Formula, Space group, Case, Theory, Result
InAlO3, P63/mmc, -, "an independent-particle absorption spectrum (r2SCAN+rVV10, shifted to G0W0's gap)", calculated height of the onset of absorption above the band gap 0.43 eV
Rb2PtI6 (rubidium hexaiodoplatinate(IV)), I4/m, temperature: 300, Boltzmann equation in r2SCAN+rVV10, mean lattice thermal conductivity at 300 K by the Boltzmann equation in r2SCAN 0.25 W/(m K)
Li2Ba2SiH2, P-3m1, -, HSE06+D3, energy of formation -0.49 eV per atom
Lu2S, R-3m, -, r2SCAN, volume 23.2 Å³ per atom